Simulation summary

crystal  symmetry  lab value  method  result
Sr3LaTi2O8  P1  -  HSE06 hybrid DFT  sizes of the largest moments within atomic spheres (Ti) 0.59 μB
orthorhombic TlICl4  #70  -  HSE06 hybrid DFT  computed band gap 2.70 eV
Pb2Cl3F  C2/m  -  r2SCAN+SOC  valence spin splitting 0.00 meV; valence spin splitting coefficient α 0.00 eV Å; conduction spin splitting 0.00 meV; conduction spin splitting coefficient α 0.00 eV Å
tetragonal C12H10CdN2O4  #98  -  r2SCAN+rVV10  gap slope with pressure 47.4 meV/GPa; computed gap slope with log volume -0.77 eV; computed least direct gap slope with log volume -0.67 eV; hydrostatic bulk modulus 16.3 GPa
La2Pt3CuSi4  P-4m2  -  r2SCAN meta-GGA  field gradient Vzz (La) 4.69 ×10²¹ V/m²; field gradient's asymmetry (La) 0.59; quadrupole coupling size (La) 23.4 MHz; highest NQR line (La) 4.83 MHz; field gradient Vzz (Cu) -0.69 ×10²¹ V/m²; field gradient's asymmetry (Cu) 0.00
monoclinic FrV5Te8  #12  -  r2SCAN+rVV10  resistivity times mean free path along worst axis 129 ×10⁻¹⁶ Ω m²; spin polarisation of current 80 %
ScNb5C3  C2/m  -  r2SCAN meta-GGA  reflectance (450 nm) 49 %; reflectance (550 nm) 50 %; reflectance (633 nm) 51 %; reflectance (650 nm) 51 %
Pr4NdN5  I4  -  r2SCAN meta-GGA  distance to the next valence band 0.00 eV
Cu4PbP10  R3m  -  r2SCAN meta-GGA  elastic constant (C11) 150 GPa; elastic constant (C12) 38.9 GPa; elastic constant (C13) 35.9 GPa; elastic constant (C33) 188 GPa; elastic constant (C44) 53.5 GPa; elastic constant (C14) 18.7 GPa
rhombohedral Y3RhO6  #148  -  r2SCAN+SOC  valence spin splitting 0.00 meV; valence spin splitting coefficient α 0.00 eV Å; conduction spin splitting 0.00 meV; conduction spin splitting coefficient α 0.00 eV Å
trigonal Yb2O2S (ytterbium oxysulfide)  #164  ordered moment 1.66 μB (for Yb, 1.5 K)  r2SCAN meta-GGA  largest spin moment within a sphere 0.90 μB
cubic Ti2TaNb  #216  -  r2SCAN meta-GGA  mean Bader basin volume (Ti) 12.7 Å³; mean Bader basin volume (Ta) 24.2 Å³; mean Bader basin volume (Nb) 21.2 Å³
tetragonal Rb3Pb2I2Br5  #139  -  r2SCAN+rVV10 shifted to the HSE06 gap  refractive index at long wavelengths 2.01; electronic permittivity 4.04; refractive index at 589 nm 2.17; birefringence at long wavelengths 0.027; birefringence at 589 nm 0.010; onset of direct absorption at 1 per μm 2.51 eV
orthorhombic Ba3SbO  #63  -  r2SCAN+rVV10  electrons per atom (filled shells, Ba 5p) 5.9; band centre from the Fermi level (filled shells, Ba 5p) -14.14 eV; electrons per atom (filled shells, Sb 5s) 1.8; band centre from the Fermi level (filled shells, Sb 5s) -8.67 eV; electrons per atom (filled shells, Sb 5p) 4.8; band centre from the Fermi level (filled shells, Sb 5p) -1.86 eV
triclinic KInPuCl5  #2  -  r2SCAN+rVV10  energy above hull 70 meV/atom; cohesive energy 3.77 eV/atom; density 3.85 g/cm³; formation energy with spin-orbit coupling -2.028 eV/atom
cubic Y6HfS8  #225  -  r2SCAN meta-GGA  field gradient Vzz (Y) -0.49 ×10²¹ V/m²; field gradient's asymmetry (Y) 0.34; field gradient Vzz (Hf) 0.00 ×10²¹ V/m²